Computed values

LiTl₃U₂Se₆ in C2/m by r²SCAN+rVV10 => net magnetization 0.33 Bohr magnetons per atom
MnRhIrGa in F4̄3m by r2SCAN => net magnetization 0.00 Bohr magnetons per atom